First-principles data

A Ga atom (neighbours O at 1.83, 1.87, 1.88 and 1.88 Å; nearest metal Ga at 2.92 Å; 4.43 Å from the defect) at an O vacancy (charge +1; the missing O was bonded to 2 In and 1 Zn; nearest metals In at 1.9 Å, In at 1.9 Å, Zn at 2.9 Å, Zn at 3.4 Å and Ga at 3.6 Å) in amorphous InGaZnO$_4$ was studied in HSE06 on r2SCAN geometries (remark: a learned potential made the glass; this form is never the stable one in HSE06), where its s-channel spin population in the atom's projector augmented-wave sphere equals 0.001 electrons, its atomic p spin population (PAW sphere) equals 0.002 electrons and its n$_d$↑ − n$_d$↓ in the atom's PAW sphere equals 0.001 electrons.